Calculations on a freestanding 0.75 nm thick membrane with (100) surface orientation, made of cubic OsAl intermetallic [Pm3̄m, No. 221] (5 atomic layers, both faces Al-terminated) with r2SCAN meta-GGA yield a relaxed interlayer distance between layers 1 and 2 from the top of 1.254 Å, a relaxed interlayer distance between layers 2 and 3 from the top of 1.555 Å and a relaxed interlayer distance between layers 3 and 4 from the top of 1.555 Å.
Calculations on a freestanding 2.87 nm thick membrane with (100) surface orientation, made of cubic ScAl intermetallic [Pm3̄m, No. 221] (17 atomic layers, both faces Al-terminated) with r2SCAN meta-GGA yield a relaxed interlayer distance between layers 1 and 2 from the top of 1.526 Å, a relaxed interlayer distance between layers 2 and 3 from the top of 1.705 Å and a relaxed interlayer distance between layers 3 and 4 from the top of 1.707 Å.